Simulation summary

Within PBE, orthorhombic Co₇Mn [Cmm2] (+2% axial strain in the [100] direction) is found to have a first-shell Mn bond distance (max.) of 2.551 angstrom and a mean strain normal to the load axis of -0.709 %.

Within SevenNet-l3i5 (machine-learned potential), trigonal CuScTe₂ [P3m1] is found to have a frequency of the lowest Γ-point optical mode (negative values denote imaginary frequencies) of 60.28 cm^-1.